Within DFT-PBE, Co2AgPd [P-6m2] (3 + 3 superlattice) is found to have a total magnetic moment per atom of 1.0 μ_B/atom.
Within DFT-r2SCAN, CdB [#194] is found to have a calculated Eg of 0.0 eV.
LuAuGe [#186] was studied in DFT-r2SCAN, where its calculated Eg equals 0.0 eV.
TiNbCo2Pt2Al2 [#47] (1 + 1 superlattice) was studied in MACE-MPA-0 (machine-learned potential), where its Hill shear modulus equals 67.07 GPa, its Hill-averaged Young's modulus equals 180.1 GPa, its Hill-averaged Poisson ratio equals 0.342, its polycrystalline longitudinal sound velocity equals 5.216 km/s, its aggregate shear-wave velocity VS equals 2.554 km/s and its Debye characteristic temperature from elastic data equals 352.8 K.